Calculated properties

r2SCAN+U gives LiNbO3-type NiPbO3 a crystallographic density D_x of 8.81 g cm⁻³ and a ΔE vs. competing phases of -19 meV atom⁻¹.
r2SCAN+rVV10, averaged at 300 K predicts that PbMn2As2 (P-3m1) has an average hole effective mass of 0.71 mₑ.